Simulation summary

Ag2Zn3 (space group Immm, #71); r2SCAN meta-GGA; mean Bader atomic volume of silver 17.5 Å³; mean Bader atomic volume of zinc 14.1 Å³
LiZnAsO4 (space group R3, #146); r2SCAN meta-GGA; mean Bader atomic volume of lithium 3.0 Å³; mean Bader atomic volume of zinc 10.9 Å³; mean Bader atomic volume of arsenic 7.7 Å³; mean Bader atomic volume of oxygen 16.2 Å³
K2PtCl6-type Rb2MoBr6; r2SCAN+U+rVV10; mean Bader atomic volume of rubidium 28.3 Å³; mean Bader atomic volume of molybdenum 13.6 Å³; mean Bader atomic volume of bromine 35.9 Å³
La8ZnGa2 (space group C2/m, #12); r2SCAN meta-GGA; mean Bader atomic volume of lanthanum 30.1 Å³; mean Bader atomic volume of zinc 31.4 Å³; mean Bader atomic volume of gallium 33.5 Å³
V4Mn2Zn3C3 (space group C2/c, #15); r2SCAN meta-GGA; mean Bader atomic volume of vanadium 9.7 Å³; mean Bader atomic volume of manganese 10.9 Å³; mean Bader atomic volume of zinc 16.5 Å³; mean Bader atomic volume of carbon 10.2 Å³
δ-Ni5Ga3; r2SCAN meta-GGA; mean Bader atomic volume of nickel 11.5 Å³; mean Bader atomic volume of gallium 11.4 Å³
Rb2MnP4O12 (space group P21/c, #14); r2SCAN+U; mean Bader atomic volume of rubidium 26.5 Å³; mean Bader atomic volume of manganese 10.2 Å³; mean Bader atomic volume of phosphorus 2.9 Å³; mean Bader atomic volume of oxygen 16.7 Å³
ErVO3 (space group Pnma, #62); r2SCAN+U; mean Bader atomic volume of erbium 12.2 Å³; mean Bader atomic volume of vanadium 7.6 Å³; mean Bader atomic volume of oxygen 11.7 Å³
MgPtAuIn (space group P4mm, #99); r2SCAN meta-GGA; mean Bader atomic volume of magnesium 5.4 Å³; mean Bader atomic volume of platinum 24.3 Å³; mean Bader atomic volume of gold 24.8 Å³; mean Bader atomic volume of indium 16.0 Å³
ScCo2GeC (space group Cmcm); r2SCAN meta-GGA; mean Bader atomic volume of scandium 10.3 Å³; mean Bader atomic volume of cobalt 12.1 Å³; mean Bader atomic volume of germanium 15.6 Å³; mean Bader atomic volume of carbon 12.4 Å³
Y2FeCo2 (space group Immm, #71); r2SCAN meta-GGA; mean Bader atomic volume of yttrium 16.1 Å³; mean Bader atomic volume of iron 19.0 Å³; mean Bader atomic volume of cobalt 19.6 Å³
Ca2Pt3InAl4 (space group P-4m2, #115); r2SCAN meta-GGA; mean Bader atomic volume of calcium 13.9 Å³; mean Bader atomic volume of platinum 35.5 Å³; mean Bader atomic volume of indium 25.1 Å³; mean Bader atomic volume of aluminum 9.1 Å³
Y6RuCl10 (space group P-1, #2); r2SCAN+rVV10; mean Bader atomic volume of yttrium 15.9 Å³; mean Bader atomic volume of ruthenium 34.5 Å³; mean Bader atomic volume of chlorine 32.6 Å³
Co2PaOsO8 (space group Cmmm); r2SCAN+U; mean Bader atomic volume of cobalt 9.1 Å³; mean Bader atomic volume of protactinium 15.7 Å³; mean Bader atomic volume of osmium 9.6 Å³; mean Bader atomic volume of oxygen 12.2 Å³
RbGeI3 (space group P212121); r2SCAN+rVV10; mean Bader atomic volume of rubidium 29.0 Å³; mean Bader atomic volume of germanium 20.0 Å³; mean Bader atomic volume of iodine 47.3 Å³
YTi2TaO8 (space group C2/m, #12); r2SCAN meta-GGA; mean Bader atomic volume of yttrium 12.0 Å³; mean Bader atomic volume of titanium 7.3 Å³; mean Bader atomic volume of tantalum 9.0 Å³; mean Bader atomic volume of oxygen 13.4 Å³
Tl3BiSe4 (space group R-3m); r2SCAN+rVV10; mean Bader atomic volume of thallium 27.1 Å³; mean Bader atomic volume of bismuth 23.8 Å³; mean Bader atomic volume of selenium 30.6 Å³
Ag2Br3 (space group C2/m); r2SCAN+rVV10; mean Bader atomic volume of silver 18.5 Å³; mean Bader atomic volume of bromine 31.0 Å³
RbYGeS4 (space group P21/m); r2SCAN+rVV10; mean Bader atomic volume of rubidium 28.0 Å³; mean Bader atomic volume of yttrium 14.9 Å³; mean Bader atomic volume of germanium 11.9 Å³; mean Bader atomic volume of sulfur 31.3 Å³
Mg5Hg3 (space group P63/mcm, #193); r2SCAN meta-GGA; mean Bader atomic volume of magnesium 8.0 Å³; mean Bader atomic volume of mercury 44.2 Å³
Ba2AlV2F11 (space group P32, #145); r2SCAN+U; mean Bader atomic volume of barium 23.8 Å³; mean Bader atomic volume of aluminum 3.0 Å³; mean Bader atomic volume of vanadium 10.6 Å³; mean Bader atomic volume of fluorine 13.7 Å³
SrF2 (space group P-62m, #189); r2SCAN meta-GGA; mean Bader atomic volume of strontium 15.7 Å³; mean Bader atomic volume of fluorine 14.0 Å³
Al2Si2O5(OH)4 (space group Cc, #9); r2SCAN+rVV10; mean Bader atomic volume of aluminum 3.2 Å³; mean Bader atomic volume of hydrogen 2.3 Å³; mean Bader atomic volume of silicon 2.7 Å³; mean Bader atomic volume of oxygen 15.5 Å³
CrV4Se8 (space group F-43m); r2SCAN meta-GGA; mean Bader atomic volume of chromium 14.1 Å³; mean Bader atomic volume of vanadium 10.4 Å³; mean Bader atomic volume of selenium 27.4 Å³